Computed values

Compound, Space group, Case, Method, Remark, Result
hydroxylated monoclinic HfO2(-111) with terminal and bridging OH densities of 2.3 and 2.3 nm⁻² respectively, -, "band of the bend of NH bonded to C and Hf (mixed with the bend of CH bonded to two C; C-C stretch of CH bonded to two C; the higher in wavenumber of 2 such; one mode per cell) at the reacting site after the step OH* + aniline → NHPh* + H2O, cell area 1.3 nm²", r2SCAN+rVV10, such values missed their lab check in r2SCAN+rVV10; the product may have lower forms, harm. freq. 1210 cm^-1; vibrational wavenumber in the harmonic approximation with hydrogen exchanged for deuterium 962 cm^-1
amorphous InGaZnO_x (In/Ga/Zn molar ratio 1/1/2), -, "Ga atom (bonded to 4 O; 3.65 Å from the defect) at interstitial H (charge +1; as a hydroxyl; nearest metals Zn at 2.5 Å, Zn at 2.6 Å, Zn at 2.6 Å, Zn at 2.9 Å and Zn at 3.0 Å)", r2SCAN, "not checked against measurements; a learned potential made the glass; includes a lasting rearrangement of the glass; without the cell's charged background, about 0.2 eV higher per unit of positive charge; with the core hole its sign may differ", initial-state Ga 1s binding energy relative to the average for gallium in the defect-free film -0.08 eV; initial-state Ga 1s core-level binding energy shift relative to the same atom in the defect-free structure -0.06 eV
C, Fd-3m, "Co on C's site, in its lowest form at each charge", HSE06, -, "(+1/0) charge transition level above the VBM at -1.5% hydrostatic volume change 1.904 eV; (+1/0) charge transition level above the VBM at +1.5% hydrostatic volume change 1.855 eV; thermodynamic transition level +1/0 above the valence band edge for -2% biaxial strain on (001), in the most stable defect orientation 1.645 eV; thermodynamic transition level +1/0 above the valence band edge for +2% biaxial strain on (001), in the most stable defect orientation 1.447 eV; ε(+1/0) − E_VBM for the lowest-energy orientation under [110] uniaxial stress at -1% strain 1.794 eV; ε(+1/0) − E_VBM for the lowest-energy orientation under [110] uniaxial stress at +1% strain 1.697 eV"
"GaCl3 adsorbed on hydroxylated monoclinic ZrO2(-111), with 4.5 bridging OH per nm²", -, "coverage 0.75 per nm², intact", r2SCAN+rVV10, "not checked against measurements; counts from the monomer, though the vapour can be largely dimers; a bond of the surface opens", "energy of adsorption, negative when adsorption is favorable -2.92 eV"